compound	space group	method	average electron effective mass [m₀]
BaMgH₂O₂At₂	Cm	r2SCAN+rVV10	0.27
ScZnAlO4	R3m	mTASK	0.48